Calculated properties

## a-InGaZnO4 at a low density of 5.24 g/cm³, O atom (bonded to 1 In, 1 Ga and 1 Zn; 2.37 Å from the defect) at interstitial H (charge -1; as a hydroxyl; nearest metals Zn at 2.4 Å, Ga at 2.6 Å, In at 2.6 Å, In at 2.7 Å and Ga at 2.9 Å)
HSE06 on r2SCAN geometries results
remark: such values missed their lab check; a learned potential made the glass; metals trap two of the electrons, and in HSE06 such forms are almost never as stable as charge +1
¹⁷O quadrupole coupling C_Q (eQV_zz/h): 5.20 MHz

## amorphous In-Ga-O with In:Ga = 1:1, O atom (bonded to 1 In and 2 Ga at 1.86 to 2.20 Å), melt-quench model no. 4, without defects
r2SCAN with semicore states results
remark: such values missed their lab check; a learned potential made the glass
¹⁷O quadrupole coupling C_Q (eQV_zz/h): 5.79 MHz

## amorphous In-Ga-Zn-O (In:Ga:Zn = 2:1:1), O atom (bonded to 3 In and 1 Ga at 1.91 to 2.40 Å), melt-quench model no. 1, without defects
r2SCAN meta-GGA results
remark: such values missed their lab check; a learned potential made the glass
¹⁷O quadrupole coupling C_Q (eQV_zz/h): 2.87 MHz
asymmetry parameter of the nuclear quadrupole interaction: 0.30

## amorphous In-Ga-Zn-O (In:Ga:Zn = 4:1:1), O atom (bonded to 2 In and 1 Ga; 2.84 Å from the defect) at interstitial H (charge -1; as a hydroxyl; nearest metals In at 2.4 Å, Zn at 2.6 Å, In at 2.8 Å, In at 2.8 Å and In at 3.1 Å)
LAK on r2SCAN geometries results
remark: such values missed their lab check; a learned potential made the glass; metals trap two of the electrons, and in HSE06 such forms are almost never as stable as charge +1; includes a lasting rearrangement of the glass
¹⁷O quadrupole coupling C_Q (eQV_zz/h): 5.30 MHz